Computed values

Within r2SCAN molecular dynamics, a struck Si lattice atom in Si2N2O (sinoite structure, axes c < b < a, bonded to 3 N and 1 O, 200-atom cell at 0 K, kicked about 3° off [100], 59° from pointing at a bonded neighbour, on a line that passes 1.5 Å from the N atom 0.9 Å ahead) is found to have a max. PKA displacement (E_PKA = 35.7 eV) of 4.56 Å, a max. PKA displacement (E_PKA = 42.8 eV) of 4.72 Å, a max. PKA displacement (E_PKA = 46.9 eV) of 4.78 Å and a max. PKA displacement (E_PKA = 51.4 eV) of 5.57 Å.